DFT results

| Formula | Space group | System | Functional | Unit cell dimension a [angstrom] | Unit cell dimension b [angstrom] | Length of lattice vector c [angstrom] | Mass density [g/cm3] | Average nearest-neighbor distance [angstrom] | Shortest center-to-vertex distance in the Ba coordination polyhedron [angstrom] |
|---|---|---|---|---|---|---|---|---|---|
| BaPbSn₂O₆ | Pmm2, orthorhombic | +1% biaxial strain in the (100) plane | PBE | 4.150 | 8.412 | 4.217 | 7.647 | 2.214 | 2.918 |